- MgZnTe2 (P-4m2), pair: Mg Zn: a learned potential, in random cells that it relaxed and DFT didn't ordering energy by a learned potential, in cells that it relaxed and DFT didn't -4 meV per atom
- Sc2In4O9 (P-3c1), pair: In Sc: a learned potential, in random cells that it relaxed and DFT didn't ordering energy by a learned potential, in cells that it relaxed and DFT didn't -2 meV per atom
- GaIn3Rh4 (#123), pair: Ga In: a learned potential, in random cells that it relaxed and DFT didn't ordering energy by a learned potential, in cells that it relaxed and DFT didn't 17 meV per atom
- Be2GeSiP4 (I-4), pair: Ge Si: a learned potential, in random cells that it relaxed and DFT didn't ordering energy by a learned potential, in cells that it relaxed and DFT didn't 0.0 meV per atom
- Ag7Cd (#225): a learned potential, in random cells that it relaxed and DFT didn't ordering energy by a learned potential, in cells that it relaxed and DFT didn't 5 meV per atom
- chalcopyrite-type GeP2Zn, pair: Ge Zn: a learned potential, in random cells that it relaxed and DFT didn't ordering energy by a learned potential, in cells that it relaxed and DFT didn't 107 meV per atom
- CuGaTeS (Cc), pair: S Te: a learned potential, in random cells that it relaxed and DFT didn't ordering energy by a learned potential, in cells that it relaxed and DFT didn't 16 meV per atom